Simulation summary

compound  system  functional  remark  electron Schottky barrier height with polarization pointing away from the interface [eV]  electron injection barrier at the electrode to which the polarization points [eV]  hole barrier Φh at the interface with negative bound polarization charge [eV]  Φp (P pointing toward the interface) [eV]
wurtzite Zn0.67Mg0.33O(0001) film sandwiched between V-terminated VN(111) electrodes under short-circuit conditions  8 cation planes thick, ordered alloy with zigzag chains of the rarer cation, rock-salt VN strained to fit the film, single domain  spin-polarized r²SCAN+rVV10 on geometries relaxed without spin  the same calculation in HSE06 missed its lab check; an electrode reconstructed; an interface reacted; carriers spilled into the film in r2SCAN+rVV10, so barriers and fields reflect a pinned band edge, not the interface  -1.22  0.54  3.33  1.57
ferroelectric o-phase (Pca21) HfO2 (001) layer between two grounded Ti-terminated TiN (111) contacts  8 cation planes thick, rock-salt TiN strained to fit the film, abrupt single-domain model, polarization counted from cubic fluorite, with 1 O added for each outermost cation at its top interface, polarized toward the top interface  PBEsol on r²SCAN+rVV10 geometries  the same calculation in HSE06 missed its lab check  0.93  0.74  3.45  3.64